First-principles data

compound	space group	system	method	result
FeSi-type RuSi	P213	interstitial Cr	r²SCAN	Cr–Si nearest-neighbour bond length for charge +4 2.13 Å; Cr–Si nearest-neighbour bond length for charge +3 2.16 Å
tetragonal ordered Ge0.25Si0.75	P-4m2	germanium-site chromium, chemically ordered alloy	r²SCAN	Cr–Si nearest-neighbour bond length for charge 0 2.41 Å; distance of the Cr atom from the lattice site, charge 0 0.06 Å; Cr–Si nearest-neighbour bond length for charge -1 2.41 Å; distance of the Cr atom from the lattice site, charge -1 0.06 Å